First-principles data

compound & space group & case & theory & remark & result \\
\hline
tetragonal PtNiFe$_{6}$N$_{2}$ & No. 123 & P4/mmm configuration, 33% heteroatomic pairs & r2SCAN & - & density of states within about 0.4 eV of the Fermi level 0.723 states/eV per atom; spin polarisation near the Fermi level -76.49 %; largest spin moment on one atom 2.862 μB; energy relative to the Fm-3m order -3.937 meV/atom \\
Sc4Al3N7 & R3m & - & HSE06 & - & calculated band gap 1.37 eV \\
Ba2HfSTe2Se & Immm & +0.8% biaxial strain in the (010) plane & HLE16 & - & calculated smallest direct gap 0.576 eV \\
tetragonal In$_{5}$Zr$_{4}$Zn & No. 123 & - & vdW-DF3-opt2 & - & density of states within about 0.2 eV of the Fermi level 0.593 states/eV per atom \\
tetragonal Pt$_{6}$MoNb & No. 123 & - & MACE-MPA-0 (machine-learned potential) & - & bulk modulus 262 GPa \\
trigonal Ga$_{8}$P$_{3}$Sb$_{5}$ & No. 156 & - & r2SCAN & - & lattice constant a 4.147 Å; lattice constant c 27.40 Å; density 5.126 g/cm³; mean distance to the nearest neighbour 2.496 Å \\
Pb3Ni2S5 & Cmmm & - & rev-vdW-DF2 & - & volume 21.2 Å³/atom \\
Fe5Co6Ga & Cmmm & - & MACE-MPA-0 (machine-learned potential) & - & bulk modulus 206 GPa \\
monoclinic benzene (C$_{6}$H$_{6}$) & No. 14 & +3% equibiaxial strain in (001) & r2SCAN+D3(BJ)-ATM & doubtful & hole mass (harmonic mean over directions) 2.693 m_e \\
orthorhombic MoW$_{3}$N$_{4}$ & No. 42 & - & PET-OMAD-S (machine-learned potential) & - & bulk modulus 351 GPa \\
monoclinic AuNaTe$_{2}$ & No. 12 & -1% equibiaxial strain in (001) & r2SCAN+rVV10 & - & density of states within about 0.2 eV of the Fermi level 0.161 states/eV per atom; mean Fermi velocity 8.102 10⁵ m/s \\
rhombohedral Nb$_{2}$Ca$_{3}$O$_{8}$ & No. 166 & - & LDA & doubtful: it includes the strain energy of another functional's geometry & formation energy -3.11 eV/atom \\
orthorhombic NiPdFe & No. 44 & - & rMS-RPBEl & doubtful: it includes the strain energy of another functional's geometry & energy relative to the Amm2 structure 3.53 meV/atom \\
HgAsP & I212121 & - & HSE06 & - & calculated band gap 0.00 eV \\
monoclinic Al$_{8}$Ti$_{3}$Hf & No. 8 & - & PET-OMat-S (machine-learned potential) & - & shear modulus (Hill average) 72.76 GPa; Young's modulus (Hill average) 176.9 GPa; Poisson's ratio (Hill average) 0.216; longitudinal speed of sound in a polycrystal 6.651 km/s; transverse speed of sound in a polycrystal 4.004 km/s; elastic Debye temperature 518.9 K \\
monoclinic Pt$_{2}$Ge$_{2}$TeSe & No. 4 & - & optB86b-vdW & doubtful: the gap is so narrow that the bands may be crossed or inverted & calculated band gap 0.12 eV \\